At the PBEsol level, CrFe8Ge3 [P-1] (middle pair) shows a minimum Cr–Cr separation of 3.504 Å.